ordered Ge0.25Si0.75O2 (Immm), ε_[010] = -3%, uniaxial / rigid-ion Morse (force field) / V/N: 8 Å^3/atom
CoPtB2 (cobalt platinum boride) (Amm2) / PBEsol / DOS within ~0.2 eV of EF: 0.430 states/eV per atom / mean Fermi speed: 3.932 10⁵ m/s
PdSnSe (palladium tin selenide) (P213) / MACE-MPA-0 (machine-learned potential) / G_VRH: 25.41 GPa / E_Hill: 68.00 GPa / C11: 105.7 GPa / C12: 52.01 GPa / C44: 24.49 GPa / νH: 0.338
Mn6CuZnN2 (P4/mmm) / SevenNet-0 (machine-learned potential) / bulk modulus B0: 116 GPa
ZnSnO2 (P4mm), at 4 GPa / LDA / electron effective mass: 0.39 m₀
Ba2SbTaO6 (Fm-3m) / MACE-MPA-0 (machine-learned potential) (remark: without LO-TO splitting) / highest optical phonon frequency at Γ: 745 cm⁻¹
Ta2Al3C4 (tantalum aluminum carbide) (P63/mmc), (11-20) plane strained biaxially by -2% / r2SCAN / DOS within ~0.4 eV of EF: 0.125 states/eV per atom / elastic strain energy: 12.38 meV/atom / mean in-plane stress (negative in compression): -9.024 GPa
BiSbI6, 2D sheet, uniaxial strain εxx = -2%, x ∥ shortest lattice vector / LDA / elastic strain energy: 1.140 meV/atom / σ2D (uniaxial, tensile positive): -0.324 N/m